DFT results

We ran GGA-PBE on In2Al2NSb3 (Pmm2) and found that its mass per unit volume is 5.192 g/cc, its mean nearest-neighbour distance is 2.422 angstrom, its cell parameter a is 4.030 angstrom, its b is 8.745 angstrom, its unit-cell parameter c is 6.015 angstrom and its average N-site bond length (4 nearest neighbors) is 2.196 angstrom.